DFT results

Within TASK, a Si vacancy near the interface of SiO2 on Si(111) (0.9 Å into the Si from interface 1, at a site bonded to 1 O + 3 Si) (remark: one site in one model; shallow levels aren't counted; includes a wider rearrangement of the stack; the carrier is trapped on other atoms nearby; its rebonding leaves an atom further out short of a bond; a broken-symmetry spin state) is found to have a q(E_F = E_VBM), Si of 0.00 e.
Within HISS, interstitial H near the interface of HfO2/SiO2 on Si(001) (1.3 Å into the amorphous HfO2 from interface 3, the second interface of SiO2 with HfO2, bonded to 1 O at charge +1, bonded to 2 Hf at charge -1) (remark: one site in one model; shallow levels aren't counted; includes a wider rearrangement of the stack) is found to have a q(E_F = E_VBM), Si of 1 e and a most stable charge state for a Fermi level at the Si conduction-band edge of -1 e.
Within r2SCAN meta-GGA, substitutional S on the Si site near the Si(001) surface covered with Si₄O₅N₂ (d_int = 2.9 Å (in Si, from interface #1)) (remark: one site in one model; shallow levels aren't counted) is found to have a q(E_F = E_VBM), Si of 2 e and a most stable charge state for a Fermi level at the Si conduction-band edge of 0.00 e.